Sc₄O in Cmce by DFT (PBEsol) -> density 3.48 g/cm³, energy above competing phases 43 meV/atom, states at Fermi level 1.37 per eV per atom
MgCdTe2 in I-42d by r²SCAN+rVV10 -> density 4.79 g/cm³, energy above competing phases 3 meV/atom, cohesive energy 2.81 eV/atom
PtTi₃N₂ in P6₃/mmc by r2SCAN meta-GGA -> density 8.72 g/cm³, energy above competing phases 52 meV/atom, cohesive energy 6.47 eV/atom, states at Fermi level 0.43 per eV per atom
filled β-Mn-type Mo₃Ni₂N by r2SCAN meta-GGA -> density 9.65 g/cm³, energy above competing phases -47 meV/atom, cohesive energy 5.44 eV/atom, states at Fermi level 0.39 per eV per atom